First-principles data

[optB88-vdW//rev-vdW-DF2] the reaction Mo(CH2CHCH2)(CO)* → Mo(CO)* + CH2CHCH2* on Mo(111) (remark: this method puts whole depositions too far uphill): reaction energy (each species adsorbed separately) = 0.37 eV
[HSE06-D3(BJ)//r²SCAN+rVV10] amorphous SiO₂ with 4.1×10¹⁴ OH/cm², reaction O-H* + HfCl4 → O-HfCl3* + HCl at a full inhibitor layer of butyl(dimethylamino)dimethylsilane (bound by SiMe2(nBu)(NMe2) + H* → SiC6H15* + C2H7N; 2.1 per nm²), simulation cell cross-section 1.45 nm² (remark: not checked against measurements; one patch of a glass that a learned potential made; the slab has a lower form): reaction energy (from the separated reactants to the adsorbed products) = -0.19 eV
[optB88-vdW//rev-vdW-DF2] dissociation step *CHCCC → *CHC + *C2 on the (0001) facet of Ru (remark: not checked against measurements): reaction energy (each species adsorbed separately) = -0.15 eV
[RPBE//rev-vdW-DF2] CNH₂* dissociation into NH₂* and C* on the Co/Si-terminated CoSi(100) surface (remark: not checked against measurements; the surface itself rearranges): reaction energy (each species adsorbed separately) = 0.35 eV
[r²SCAN+rVV10//rev-vdW-DF2] RhCl₃* + Zn* → RhCl₂* + ZnCl* on Rh(111) (remark: this method puts whole depositions too far uphill; the slab's lower magnetic state isn't used): reaction energy (each species adsorbed separately) = -0.19 eV
[RPBE//rev-vdW-DF2] H₂O* + F* → HF* + OH* on W(110) (remark: not checked against measurements): reaction energy (each species adsorbed separately) = 0.37 eV